Relaxed structures from a DFT study of C on O's site next to Sr on Hf's site in HfO2 (Pca21)

They can include metastable forms and reference structures, such as a clean host or a free molecule. Learned potentials proposed many of the starting structures, and made any amorphous part.

A periodic cell (CHf47O95Sr, charge +1, net moment 1 μB), relaxed in HSE06:
144
Lattice="-5.245 -10.0681 5.0615 -5.245 5.0341 -10.1229 5.245 -5.0341 -10.1229" pbc="T T T"
Sr 0.048 -1.278 -17.662
O -1.468 -4.892 -16.409
O -1.419 0.24 -16.376
O -0.809 -2.245 -15.631
Hf -2.439 -1.164 -15.157
Hf -2.477 -6.235 -15.125
Hf 0.15 -3.878 -15.148
O -3.84 -5.213 -13.901
O -1.222 -4.843 -13.882
O -3.85 -0.182 -13.941
O -1.21 0.201 -13.888
O -4.537 -7.873 -13.383
O -1.882 -7.208 -13.379
O -4.563 -2.885 -13.343
O 0.699 -2.89 -13.35
O -1.979 -2.113 -13.24
Hf 2.45 -3.859 -12.668
Hf -2.733 1.155 -12.705
Hf -2.768 -8.867 -12.628
Hf -5.411 -6.212 -12.626
Hf -0.163 -6.211 -12.638
Hf -2.789 -3.849 -12.616
Hf -0.17 -1.186 -12.64
O 3.854 -4.846 -11.461
O -3.947 -0.285 -11.467
O -1.336 -9.86 -11.397
O -4.038 -5.184 -11.379
O 1.241 -5.229 -11.396
O -1.388 -4.838 -11.371
O -1.394 0.216 -11.363
O -3.856 -10.106 -11.275
O -3.348 -7.785 -10.87
O -3.321 2.198 -10.877
O -5.941 -7.17 -10.818
O -0.699 -7.195 -10.829
O -3.314 -2.875 -10.777
O 1.912 -2.881 -10.848
O -0.696 -2.159 -10.789
O -5.957 -2.138 -10.833
Hf -4.994 1.18 -10.436
Hf 2.796 -6.146 -10.21
Hf -2.462 -11.202 -10.146
Hf -5.064 -8.876 -10.114
Hf 0.179 -8.886 -10.126
Hf -2.453 -6.181 -10.101
Hf 0.178 -3.866 -10.114
Hf -5.08 -3.843 -10.121
Hf -2.437 -1.168 -10.114
O 3.917 -4.818 -8.95
O -1.24 -9.879 -8.865
O 1.403 -5.312 -8.858
O -6.467 -4.81 -8.853
O -3.85 0.035 -8.911
O -3.854 -10.277 -8.817
O -3.85 -5.197 -8.848
O -1.216 -4.817 -8.837
O -1.179 0.167 -8.838
O -6.482 0.323 -8.751
C -6.022 1.637 -8.559
O 3.4 -7.58 -8.473
O -1.933 -12.259 -8.357
O -4.537 -7.887 -8.302
O 0.69 -7.917 -8.285
O -7.159 -7.184 -8.313
O -1.925 -7.195 -8.299
O 0.718 -2.905 -8.312
O -4.532 -2.817 -8.305
O -7.157 -2.094 -8.333
O -1.943 -2.129 -8.267
Hf -0.236 -11.283 -7.592
Hf -2.805 -8.898 -7.577
Hf -5.41 -6.194 -7.601
Hf -0.182 -6.199 -7.582
Hf -2.782 -3.857 -7.587
Hf 2.502 -3.914 -7.591
Hf -8.044 -3.832 -7.604
Hf -0.129 -1.224 -7.591
Hf -5.408 -1.211 -7.51
Hf -2.668 1.086 -7.537
Hf 2.233 -9.014 -7.437
O -9.26 -5.208 -6.367
O -4.039 -10.267 -6.31
O 1.116 -10.292 -6.275
O -1.44 -9.897 -6.316
O -4.017 -5.228 -6.329
O 1.22 -5.226 -6.341
O -6.63 -4.798 -6.341
O -1.401 -4.841 -6.324
O -3.997 -0.2 -6.346
O -1.381 0.158 -6.316
O -3.444 2.243 -5.942
O -0.736 -12.269 -5.798
O -3.331 -7.906 -5.764
O 1.841 -7.894 -5.763
O -5.936 -7.182 -5.781
O -0.723 -7.202 -5.765
O -3.324 -2.88 -5.774
O -8.582 -2.828 -5.831
O 1.905 -2.848 -5.762
O -5.933 -2.174 -5.768
O -0.693 -2.175 -5.766
Hf -5.076 -8.894 -5.07
Hf -7.669 -6.153 -5.104
Hf -2.459 -6.207 -5.065
Hf -5.059 -3.883 -5.053
Hf 0.186 -3.873 -5.062
Hf 0.166 -13.943 -5.037
Hf -2.464 -11.271 -5.043
Hf 0.105 -8.89 -5.005
Hf -2.445 -1.213 -5.045
O -8.945 -5.07 -3.895
O -3.841 -10.27 -3.794
O -1.237 -9.896 -3.779
O -3.827 -5.227 -3.792
O -6.406 -4.893 -3.801
O -1.22 -4.854 -3.797
O -3.831 -0.202 -3.801
O -1.218 0.19 -3.832
O -7.341 -7.222 -3.277
O -1.93 -7.221 -3.251
O -4.53 -2.864 -3.255
O -1.909 -2.174 -3.259
O -1.924 -12.235 -3.216
O -4.58 -7.908 -3.244
O 0.7 -2.906 -3.191
Hf -0.177 -6.234 -2.565
Hf -0.148 -1.153 -2.572
Hf -2.804 -8.918 -2.546
Hf -5.414 -6.214 -2.527
Hf -2.8 -3.851 -2.539
O -4.03 -10.248 -1.274
O -1.416 -9.849 -1.262
O -4.014 -5.247 -1.271
O -1.386 -4.84 -1.264
O -6.012 -7.248 -0.772
O -0.698 -2.129 -0.773
O -3.344 -7.885 -0.738
O -3.334 -2.862 -0.743
Hf -2.446 -11.24 -0.01
Hf -5.078 -8.9 -0.006
Hf -2.488 -6.249 -0.036
O -3.837 -10.25 1.245
O -3.879 -5.267 1.274
O -4.541 -7.894 1.778

A periodic cell (CHf47O95Sr), relaxed in HSE06:
144
Lattice="-5.245 -10.0681 5.0615 -5.245 5.0341 -10.1229 5.245 -5.0341 -10.1229" pbc="T T T"
Sr 0.004 -1.299 -17.656
O -1.458 -4.973 -16.362
O -1.428 0.249 -16.368
O -0.786 -2.197 -15.549
Hf 0.138 -3.881 -15.167
Hf -2.49 -6.26 -15.118
Hf -2.44 -1.139 -15.129
O -3.841 -5.216 -13.897
O -1.223 -4.839 -13.869
O -3.854 -0.169 -13.919
O -1.217 0.22 -13.868
O -4.535 -7.871 -13.386
O -1.887 -7.215 -13.36
O -4.554 -2.876 -13.357
O 0.699 -2.89 -13.341
O -1.993 -2.097 -13.206
Hf 2.45 -3.848 -12.671
Hf -2.765 1.167 -12.661
Hf -2.775 -8.883 -12.624
Hf -5.412 -6.209 -12.63
Hf -0.161 -6.213 -12.635
Hf -2.79 -3.85 -12.614
Hf -0.175 -1.19 -12.641
O 3.856 -4.842 -11.462
O -1.343 -9.862 -11.391
O -4.042 -5.183 -11.379
O 1.23 -5.214 -11.401
O -1.395 -4.838 -11.365
O -3.981 -0.267 -11.433
O -1.401 0.214 -11.351
O -3.868 -10.12 -11.278
O -3.352 -7.795 -10.864
O -5.942 -7.172 -10.813
O -0.702 -7.193 -10.82
O -3.317 -2.876 -10.774
O 1.923 -2.876 -10.842
O -0.691 -2.156 -10.785
O -5.957 -2.148 -10.842
O -3.36 2.182 -10.835
Hf -5.088 1.165 -10.348
Hf 2.8 -6.159 -10.213
Hf -2.459 -11.207 -10.138
Hf -5.068 -8.884 -10.112
Hf 0.2 -8.876 -10.103
Hf -2.452 -6.187 -10.101
Hf 0.178 -3.865 -10.116
Hf -5.082 -3.843 -10.117
Hf -2.448 -1.163 -10.11
O -1.222 -9.883 -8.863
O 1.402 -5.301 -8.861
O -6.461 -4.825 -8.855
O 3.913 -4.804 -8.949
O -3.827 -0.003 -8.882
O -3.85 -10.273 -8.817
O -3.848 -5.205 -8.849
O -1.212 -4.824 -8.839
O -6.416 0.249 -8.838
O -1.174 0.166 -8.833
O 3.346 -7.563 -8.647
C -6.003 1.602 -8.357
O -1.919 -12.248 -8.344
O -4.536 -7.891 -8.299
O 0.702 -7.912 -8.279
O -7.171 -7.185 -8.298
O -1.924 -7.199 -8.296
O 0.721 -2.901 -8.313
O -4.529 -2.828 -8.304
O -7.147 -2.131 -8.342
O -1.936 -2.139 -8.27
Hf -0.187 -11.249 -7.586
Hf -2.8 -8.9 -7.577
Hf -5.414 -6.204 -7.598
Hf -0.166 -6.213 -7.589
Hf -2.778 -3.864 -7.589
Hf 2.498 -3.911 -7.598
Hf -8.038 -3.84 -7.603
Hf -0.129 -1.223 -7.592
Hf -5.408 -1.212 -7.516
Hf -2.681 1.083 -7.533
Hf 2.406 -8.939 -7.44
O -9.268 -5.219 -6.367
O -4.035 -10.267 -6.313
O 1.162 -10.267 -6.289
O -1.424 -9.89 -6.321
O -4.017 -5.241 -6.332
O 1.221 -5.223 -6.335
O -6.641 -4.826 -6.342
O -1.401 -4.845 -6.326
O -3.993 -0.221 -6.334
O -1.384 0.159 -6.319
O -3.439 2.231 -5.924
O -0.715 -12.254 -5.793
O -3.326 -7.91 -5.763
O 1.894 -7.877 -5.758
O -5.947 -7.199 -5.779
O -0.707 -7.205 -5.765
O -3.32 -2.892 -5.776
O -8.588 -2.845 -5.835
O 1.903 -2.842 -5.777
O -5.944 -2.219 -5.779
O -0.697 -2.176 -5.775
Hf -5.075 -8.9 -5.066
Hf -7.69 -6.177 -5.097
Hf -2.448 -6.21 -5.067
Hf -5.065 -3.896 -5.061
Hf 0.184 -3.867 -5.066
Hf -2.453 -1.213 -5.05
Hf 0.16 -13.949 -5.04
Hf -2.45 -11.265 -5.048
Hf 0.142 -8.896 -5.033
O -8.959 -5.083 -3.891
O -3.831 -10.268 -3.796
O -1.221 -9.886 -3.789
O -3.828 -5.238 -3.793
O -6.415 -4.898 -3.8
O -1.215 -4.855 -3.806
O -3.835 -0.194 -3.805
O -1.218 0.191 -3.836
O -7.337 -7.226 -3.265
O -1.929 -7.218 -3.253
O -4.54 -2.861 -3.282
O -1.913 -2.177 -3.273
O -1.922 -12.227 -3.218
O -4.58 -7.909 -3.243
O 0.708 -2.88 -3.227
Hf -0.175 -6.23 -2.559
Hf -2.812 -3.85 -2.552
Hf -0.154 -1.154 -2.577
Hf -2.799 -8.912 -2.546
Hf -5.418 -6.213 -2.522
O -4.032 -10.247 -1.274
O -1.421 -9.856 -1.264
O -4.025 -5.247 -1.265
O -1.418 -4.85 -1.286
O -6.012 -7.249 -0.77
O -3.368 -2.838 -0.806
O -0.706 -2.142 -0.804
O -3.345 -7.884 -0.744
Hf -2.448 -11.246 -0.007
Hf -5.074 -8.895 -0.006
Hf -2.488 -6.238 -0.026
O -3.834 -10.24 1.243
O -3.818 -5.224 1.281
O -4.531 -7.877 1.769

A periodic cell (CHf47O95Sr, charge -1, net moment 1 μB), relaxed in HSE06:
144
Lattice="-5.245 -10.0681 5.0615 -5.245 5.0341 -10.1229 5.245 -5.0341 -10.1229" pbc="T T T"
Hf -0.094 -1.151 -17.917
O -1.535 -4.969 -16.556
O -1.32 0.029 -16.423
C -1 -1.316 -15.973
Hf -2.473 -6.208 -15.179
Sr -0.005 -3.604 -15.22
Hf -2.839 -1.386 -14.842
O -3.927 -5.228 -13.917
O -1.32 0.253 -13.863
O -1.378 -4.918 -13.837
O -3.965 -0.062 -13.817
O -4.387 -2.692 -13.562
O -4.545 -7.902 -13.392
O -1.912 -7.244 -13.379
O -1.884 -2.234 -13.249
O 0.744 -2.793 -13.067
Hf -2.781 -8.891 -12.65
Hf -0.175 -6.176 -12.672
Hf -5.437 -6.248 -12.638
Hf -2.808 -3.956 -12.619
Hf 2.413 -3.853 -12.635
Hf -0.195 -1.128 -12.604
Hf -2.792 1.232 -12.624
O -3.995 -10.215 -11.444
O -1.376 -9.86 -11.403
O -4.043 -5.236 -11.379
O 3.839 -4.835 -11.393
O -4.031 -0.193 -11.377
O 1.201 -5.232 -11.34
O -1.403 -4.834 -11.341
O -1.424 0.211 -11.343
O -5.946 -2.194 -10.883
O -3.335 -7.891 -10.821
O -5.976 -7.282 -10.85
O -0.708 -7.201 -10.833
O -3.339 -2.874 -10.834
O -3.328 2.187 -10.824
O 1.964 -2.914 -10.706
O -0.684 -2.124 -10.738
Hf -2.429 -11.228 -10.149
Hf -5.065 -8.945 -10.087
Hf 0.172 -8.89 -10.14
Hf -2.437 -6.225 -10.092
Hf 2.784 -6.198 -10.131
Hf -5.072 -3.852 -10.091
Hf 0.17 -3.846 -10.101
Hf -2.466 -1.178 -10.103
Hf -5.074 1.166 -10.132
O -3.853 -10.265 -8.861
O -1.217 -9.847 -8.853
O -6.448 -4.857 -8.865
O 4.008 -4.797 -8.883
O -3.851 -0.186 -8.887
O -6.456 0.174 -8.895
O -3.83 -5.221 -8.849
O 1.41 -5.242 -8.809
O -1.206 -4.844 -8.831
O -1.214 0.18 -8.841
O 3.364 -7.233 -8.366
O -7.143 -2.203 -8.363
O -1.917 -12.24 -8.333
O -4.542 -7.905 -8.306
O 0.697 -7.897 -8.321
O -7.171 -7.154 -8.281
O -1.925 -7.197 -8.285
O -4.542 -2.871 -8.289
O -1.926 -2.17 -8.283
O -4.534 2.137 -8.324
O 0.706 -2.898 -8.237
Hf 2.443 -8.918 -7.656
Hf -0.194 -11.255 -7.617
Hf -2.796 -8.897 -7.585
Hf -5.398 -6.2 -7.592
Hf -0.163 -6.206 -7.576
Hf -8.029 -3.857 -7.603
Hf -2.792 -3.852 -7.562
Hf 2.419 -3.875 -7.556
Hf -5.401 -1.151 -7.559
Hf -0.182 -1.17 -7.577
Hf -2.781 1.159 -7.582
O -9.268 -5.217 -6.354
O -3.913 -0.285 -6.399
O 1.154 -10.286 -6.347
O -4.03 -10.249 -6.308
O -1.434 -9.888 -6.323
O -4.024 -5.231 -6.321
O 1.188 -5.236 -6.261
O -1.41 -4.851 -6.314
O -6.632 -4.835 -6.339
O -1.355 0.228 -6.321
O -3.205 2.284 -5.916
O -0.715 -12.226 -5.781
O 1.94 -8.01 -5.822
O -3.324 -7.902 -5.772
O -5.929 -7.209 -5.801
O -0.693 -7.22 -5.784
O -8.573 -2.866 -5.802
O 1.925 -2.892 -5.757
O -5.946 -2.172 -5.762
O -0.721 -2.141 -5.775
O -3.306 -2.895 -5.728
Hf 0.175 -13.907 -5.101
Hf 0.134 -8.956 -5.101
Hf -7.656 -6.203 -5.078
Hf -2.454 -6.212 -5.06
Hf -5.07 -3.849 -5.05
Hf -2.502 -1.117 -5.056
Hf -2.467 -11.259 -5.037
Hf -5.081 -8.894 -5.038
Hf 0.13 -3.81 -5.046
O -9.037 -5.186 -3.858
O -3.847 -10.272 -3.785
O -1.226 -9.878 -3.78
O -3.84 -5.243 -3.797
O -6.445 -4.855 -3.803
O -1.256 -4.833 -3.798
O -1.225 0.204 -3.809
O -3.833 -0.221 -3.721
O -7.119 -7.218 -3.3
O -1.886 -7.23 -3.258
O 0.711 -2.789 -3.262
O -1.94 -12.239 -3.205
O -4.517 -7.907 -3.242
O -4.557 -2.875 -3.228
O -1.916 -2.169 -3.231
Hf -2.789 -8.913 -2.518
Hf -5.401 -6.21 -2.535
Hf -0.213 -6.173 -2.514
Hf -2.809 -3.842 -2.54
Hf -0.191 -1.142 -2.536
O -4.011 -10.275 -1.265
O -1.399 -9.906 -1.253
O -4.009 -5.22 -1.277
O -1.404 -4.841 -1.279
O -3.308 -7.913 -0.727
O -5.877 -7.155 -0.696
O -3.321 -2.867 -0.712
O -0.691 -2.144 -0.704
Hf -2.455 -11.249 0.012
Hf -5.074 -8.89 -0.003
Hf -2.447 -6.221 -0.005
O -3.831 -10.231 1.245
O -3.848 -5.244 1.239
O -4.539 -7.9 1.82

A periodic cell (CHf47O95Sr, charge +1, net moment 1 μB), relaxed in DD-r2SCAN (21.2% exact exchange):
144
Lattice="-5.2256 -10.0338 5.043 -5.2256 5.0169 -10.086 5.2256 -5.0169 -10.086" pbc="T T T"
Sr 0.056 -1.271 -17.602
O -1.45 -4.865 -16.357
O -1.405 0.244 -16.319
O -0.793 -2.224 -15.559
Hf -2.464 -6.209 -15.076
Hf 0.151 -3.866 -15.092
Hf -2.429 -1.156 -15.102
O -3.831 -5.2 -13.853
O -3.841 -0.187 -13.89
O -1.223 -4.819 -13.836
O -1.21 0.207 -13.84
O -4.525 -7.852 -13.323
O -1.88 -7.174 -13.324
O -4.55 -2.882 -13.283
O 0.694 -2.887 -13.287
O -1.976 -2.098 -13.182
Hf -2.721 1.151 -12.657
Hf -2.752 -8.836 -12.584
Hf -5.388 -6.188 -12.581
Hf -0.16 -6.186 -12.594
Hf -2.776 -3.838 -12.573
Hf 2.445 -3.849 -12.62
Hf -0.166 -1.18 -12.597
O -1.323 -9.82 -11.356
O 1.246 -5.216 -11.356
O 3.851 -4.825 -11.417
O -3.926 -0.285 -11.424
O -4.013 -5.171 -11.339
O -1.373 -4.815 -11.333
O -1.38 0.219 -11.325
O -3.833 -10.073 -11.236
O -3.326 -7.764 -10.818
O -0.688 -7.162 -10.781
O -5.911 -7.138 -10.767
O 1.915 -2.878 -10.796
O -5.925 -2.122 -10.781
O -3.3 2.181 -10.822
O -3.293 -2.872 -10.727
O -0.684 -2.144 -10.738
Hf -4.978 1.171 -10.394
Hf 2.79 -6.127 -10.169
Hf -2.45 -11.162 -10.108
Hf 0.18 -8.856 -10.091
Hf -5.043 -8.847 -10.079
Hf -2.442 -6.156 -10.066
Hf 0.181 -3.854 -10.078
Hf -5.06 -3.832 -10.086
Hf -2.426 -1.163 -10.079
O 3.902 -4.796 -8.916
O -3.845 0.022 -8.874
O -3.844 -10.246 -8.787
O -1.238 -9.839 -8.833
O 1.395 -5.298 -8.826
O -3.84 -5.184 -8.818
O -6.448 -4.788 -8.823
O -1.215 -4.795 -8.807
O -1.181 0.173 -8.809
O -6.462 0.325 -8.736
C -5.996 1.634 -8.516
O 3.387 -7.544 -8.435
O -1.929 -12.209 -8.315
O -4.525 -7.867 -8.26
O -7.139 -7.151 -8.269
O -1.921 -7.162 -8.257
O 0.711 -2.902 -8.269
O -4.519 -2.816 -8.264
O -7.133 -2.079 -8.292
O 0.684 -7.894 -8.246
O -1.94 -2.113 -8.225
Hf -0.231 -11.242 -7.564
Hf -2.791 -8.868 -7.55
Hf -5.387 -6.171 -7.574
Hf -0.178 -6.174 -7.555
Hf 2.496 -3.9 -7.563
Hf -8.011 -3.82 -7.577
Hf -2.769 -3.845 -7.56
Hf -0.126 -1.217 -7.564
Hf -5.382 -1.201 -7.492
Hf -2.657 1.081 -7.512
Hf 2.229 -8.982 -7.414
O 1.125 -10.262 -6.254
O -4.014 -10.237 -6.289
O -1.423 -9.856 -6.295
O -9.216 -5.197 -6.346
O -3.994 -5.213 -6.308
O 1.225 -5.212 -6.318
O -6.597 -4.776 -6.319
O -1.387 -4.817 -6.303
O -3.974 -0.203 -6.323
O -1.368 0.164 -6.296
O -3.426 2.231 -5.912
O -0.726 -12.219 -5.766
O -8.543 -2.823 -5.802
O -3.309 -7.886 -5.731
O 1.846 -7.873 -5.734
O -5.906 -7.151 -5.749
O -0.71 -7.169 -5.732
O -3.303 -2.876 -5.742
O 1.907 -2.845 -5.727
O -5.902 -2.156 -5.74
O -0.681 -2.159 -5.732
Hf -5.055 -8.865 -5.052
Hf -7.64 -6.131 -5.087
Hf 0.167 -13.896 -5.021
Hf -2.453 -11.229 -5.025
Hf 0.108 -8.862 -4.989
Hf -2.449 -6.182 -5.047
Hf -5.04 -3.867 -5.036
Hf 0.186 -3.86 -5.043
Hf -2.435 -1.206 -5.028
O -8.911 -5.05 -3.885
O -3.832 -10.239 -3.782
O -1.237 -9.856 -3.767
O -3.819 -5.214 -3.78
O -6.387 -4.868 -3.788
O -1.222 -4.831 -3.786
O -3.822 -0.205 -3.788
O -1.219 0.196 -3.819
O -7.317 -7.188 -3.253
O -1.922 -12.184 -3.192
O -4.567 -7.888 -3.221
O -1.927 -7.187 -3.228
O -4.519 -2.859 -3.233
O 0.691 -2.904 -3.164
O -1.907 -2.158 -3.236
Hf -0.173 -6.209 -2.558
Hf -0.146 -1.147 -2.563
Hf -2.792 -8.887 -2.537
Hf -5.393 -6.189 -2.52
Hf -2.788 -3.84 -2.532
O -4.006 -10.218 -1.27
O -1.401 -9.808 -1.259
O -3.992 -5.233 -1.268
O -1.376 -4.821 -1.266
O -5.982 -7.216 -0.759
O -0.686 -2.118 -0.76
O -3.323 -7.865 -0.724
O -3.313 -2.859 -0.731
Hf -2.435 -11.198 -0.01
Hf -5.057 -8.871 -0.007
Hf -2.477 -6.224 -0.036
O -3.828 -10.219 1.239
O -3.868 -5.251 1.267
O -4.528 -7.872 1.781

A periodic cell (CHf47O95Sr), relaxed in DD-r2SCAN (21.2% exact exchange):
144
Lattice="-5.2256 -10.0338 5.043 -5.2256 5.0169 -10.086 5.2256 -5.0169 -10.086" pbc="T T T"
Sr 0.01 -1.291 -17.593
O -1.45 -4.95 -16.302
O -1.417 0.254 -16.31
O -0.772 -2.175 -15.475
Hf -2.481 -6.235 -15.063
Hf 0.134 -3.868 -15.11
Hf -2.433 -1.131 -15.074
O -3.848 -0.173 -13.869
O -3.835 -5.201 -13.847
O -1.228 -4.814 -13.819
O -1.22 0.226 -13.819
O -4.524 -7.848 -13.325
O -1.886 -7.18 -13.3
O -4.544 -2.872 -13.296
O 0.69 -2.888 -13.276
O -1.993 -2.082 -13.146
Hf -2.762 -8.852 -12.578
Hf -5.391 -6.184 -12.583
Hf -0.16 -6.187 -12.589
Hf -2.779 -3.837 -12.568
Hf 2.442 -3.837 -12.622
Hf -0.174 -1.183 -12.596
Hf -2.755 1.163 -12.614
O 1.232 -5.201 -11.359
O 3.849 -4.818 -11.418
O -3.96 -0.269 -11.39
O -1.332 -9.821 -11.348
O -4.02 -5.17 -11.337
O -1.383 -4.815 -11.325
O -1.39 0.218 -11.312
O -3.847 -10.086 -11.236
O -3.333 -7.773 -10.81
O -0.693 -7.16 -10.768
O -5.914 -7.14 -10.761
O 1.922 -2.872 -10.788
O -5.928 -2.133 -10.79
O -3.34 2.168 -10.783
O -3.298 -2.873 -10.722
O -0.683 -2.141 -10.733
Hf -5.07 1.162 -10.31
Hf 2.791 -6.139 -10.171
Hf -2.45 -11.167 -10.099
Hf -5.05 -8.854 -10.074
Hf 0.198 -8.846 -10.067
Hf -2.444 -6.161 -10.064
Hf 0.178 -3.852 -10.078
Hf -5.064 -3.832 -10.079
Hf -2.44 -1.158 -10.073
O 3.895 -4.781 -8.915
O -3.842 -10.241 -8.786
O -1.223 -9.842 -8.829
O 1.392 -5.287 -8.828
O -3.841 -5.192 -8.816
O -6.445 -4.803 -8.823
O -1.215 -4.801 -8.806
O -3.825 -0.016 -8.846
O -1.18 0.173 -8.803
O -6.401 0.252 -8.803
O 3.339 -7.525 -8.598
O -1.919 -12.198 -8.3
O -4.526 -7.87 -8.254
O -7.152 -7.152 -8.254
O -1.922 -7.166 -8.253
O 0.71 -2.897 -8.269
O -4.519 -2.827 -8.26
O -7.126 -2.118 -8.3
C -5.964 1.597 -8.321
O 0.696 -7.89 -8.236
O -1.936 -2.124 -8.227
Hf -0.187 -11.209 -7.557
Hf -5.394 -6.18 -7.569
Hf -0.165 -6.188 -7.56
Hf -2.769 -3.851 -7.56
Hf 2.489 -3.896 -7.568
Hf -8.009 -3.828 -7.576
Hf -0.131 -1.214 -7.564
Hf -2.789 -8.87 -7.548
Hf -5.386 -1.203 -7.493
Hf -2.677 1.079 -7.507
Hf 2.395 -8.912 -7.416
O -4.013 -10.237 -6.29
O 1.163 -10.236 -6.266
O -1.412 -9.848 -6.297
O -9.227 -5.207 -6.345
O -3.997 -5.226 -6.308
O 1.223 -5.209 -6.311
O -6.611 -4.803 -6.318
O -1.389 -4.822 -6.303
O -3.974 -0.223 -6.309
O -1.375 0.167 -6.298
O -3.422 2.22 -5.89
O -0.708 -12.203 -5.759
O -8.553 -2.839 -5.805
O -3.307 -7.889 -5.729
O 1.896 -7.857 -5.727
O -5.918 -7.166 -5.744
O -0.697 -7.171 -5.731
O -3.302 -2.888 -5.742
O 1.901 -2.839 -5.741
O -5.917 -2.201 -5.745
O -0.689 -2.158 -5.74
Hf -7.663 -6.153 -5.078
Hf 0.159 -13.902 -5.022
Hf -2.443 -11.223 -5.029
Hf -5.057 -8.871 -5.047
Hf 0.141 -8.867 -5.013
Hf -2.441 -6.186 -5.047
Hf -5.049 -3.882 -5.041
Hf 0.181 -3.854 -5.046
Hf -2.447 -1.205 -5.032
O -8.928 -5.063 -3.878
O -3.826 -10.237 -3.782
O -1.224 -9.846 -3.775
O -3.822 -5.225 -3.779
O -6.398 -4.873 -3.784
O -1.22 -4.831 -3.792
O -3.829 -0.197 -3.791
O -1.223 0.199 -3.822
O -4.531 -2.857 -3.257
O -1.922 -12.177 -3.192
O -4.57 -7.888 -3.219
O -7.317 -7.191 -3.239
O -1.929 -7.184 -3.228
O 0.696 -2.878 -3.2
O -1.914 -2.16 -3.249
Hf -0.155 -1.147 -2.568
Hf -2.79 -8.882 -2.537
Hf -5.4 -6.189 -2.514
Hf -0.174 -6.206 -2.549
Hf -2.803 -3.839 -2.543
O -4.011 -10.217 -1.27
O -1.409 -9.815 -1.259
O -4.006 -5.234 -1.261
O -1.409 -4.83 -1.282
O -5.984 -7.215 -0.754
O -3.348 -2.835 -0.79
O -0.698 -2.128 -0.792
O -3.326 -7.863 -0.729
Hf -2.44 -11.204 -0.006
Hf -5.057 -8.865 -0.007
Hf -2.478 -6.215 -0.025
O -3.828 -10.209 1.237
O -3.81 -5.21 1.277
O -4.521 -7.856 1.773
